First-principles data

When a Cu-on-Cd substitution (site 1 of 3) in Cd₃HgZnS₅ (#1) (site fraction 1/9) is calculated with PET-MAD-S 1.6 (machine-learned potential), the substitutional energy is 1.4 eV.

When a Sb-on-S substitution (site 1 of 3) in diindium trisulfide (#141) (site fraction 1/24) is calculated with r²SCAN+rVV10, the substitutional energy is 3.0 eV.

When Zn substituting for Ga in BiGaTeO6 (P312) (1 in 6) is calculated with DFT (LDA) (remark: doubtful: it includes the strain energy of another functional's geometry), the substitutional energy is 2.7 eV.

We ran SevenNet-l3i5 (machine-learned potential) on a Ru-on-Hf substitution in HfWSi (#62) (site fraction 1/8) and found that its substitutional energy is 1.5 eV.

We ran hybrid DFT (HSE06) on Li substituting for Ag in AgZn7Ga4 (P-3m1) (1 in 4) and found that its substitutional energy is -0.4 eV.

We ran r²SCAN+SOC on a Zn-on-Ga substitution in GaAlAs₂ (#164) (site fraction 1/9) (remark: doubtful: it includes the strain energy of another functional's geometry) and found that its substitutional energy is 0.1 eV.

When a Sc-on-Cu substitution in Cu₂Al₃ (#164) (site fraction 1/18) is calculated with AM05 (remark: doubtful: it includes the strain energy of another functional's geometry), the substitutional energy is 1.8 eV.

We ran MACE-MPA-0 (machine-learned potential) on a Co-on-Sn substitution in černýite (copper cadmium tin sulphide) (site fraction 1/4) and found that its substitutional energy is 0.9 eV.

We ran DFT (LDA) on a P-on-C substitution (site 2 of 2) in Si₄C₃Ge (#25) (site fraction 1/12) (remark: doubtful: it includes the strain energy of another functional's geometry) and found that its substitutional energy is 0.5 eV.

When Fe substituting for Mo in Ta3Mo2Rh (P4/mmm) (1 in 8) is calculated with DFT (PBEsol), the substitutional energy is 0.3 eV.

When a P-on-Se substitution (next to 4 Hg) in MgHg₃Se₂Te₂ (#25) (site fraction 1/8) is calculated with DFT (LDA) (remark: doubtful: it includes the strain energy of another functional's geometry), the substitutional energy is 1.0 eV.

We ran PET-OMat-S (machine-learned potential) on I substituting for Cl (next to 1 Mn) in Rb2MnCl4 (I4/mmm) (1 in 16) and found that its substitutional energy is 1.1 eV.